Formula & Space group & Theory & net magnetic moment μ [μB/atom] \\
\hline
Bi₂La₂Ca & I4/mmm, No. 139 & r²SCAN & 0.00 \\
Cd₂MgSe₃ & Cc, No. 9 & r²SCAN & 0.00 \\
Pt₈YAs₂ & C2/m, No. 12 & r²SCAN & 0.00 \\
GaMn₂Ge & I4mm, No. 107 & r²SCAN & 0.01 \\
AlGaCdSe₄ & I4̄, No. 82 & HSE06 & 0.00 \\
Al₂Ca₃O₆ & R3, No. 146 & HSE06 & 0.00 \\
Ga₅CuTi₄ & P4/m, No. 83 & r²SCAN & 0.00 \\
Pd₆S & P3̄1c, No. 163 & r²SCAN & 0.00 \\